Simulation summary

## MgPdZn2Ga [Cmcm, no. 63]
r²SCAN results
absolute value of eQV_zz/h at the palladium nucleus: 43.1 MHz
Pd NQR frequency ν_NQR (highest line): 12.8 MHz
electric field gradient Vzz at Zn: 5.63 ×10²¹ V/m²
electric field gradient asymmetry η at the zinc nucleus: 0.19
absolute value of eQV_zz/h at the zinc nucleus: 16.6 MHz
Zn NQR frequency ν_NQR (highest line): 4.95 MHz